a free-standing (001) film of 6 cation layers cut from antipolar orthorhombic (Pbca) HfO2 (indexed on a 10.0 × 5.2 × 5.0 Å cell, bare, doped with 2 Gd for Hf and 1 O vacancy per 52 Å² cell, dopants in the outermost cation layer) was studied in r²SCAN on r²SCAN+rVV10 geometries (remark: the same calculation in r2SCAN+rVV10 missed its lab check; includes a rearrangement of a face with the dopants in the middle), where its E_seg vs. mid-film position (negative = favourable) equals -0.694 eV per Gd.